{"compound": "W3Mo5N8", "space_group": "Cm", "system": "(001)-plane biaxial strain: +1%", "method": "PET-OMat-S (machine-learned potential)", "average volume per atom [A^3/atom]": 10.3}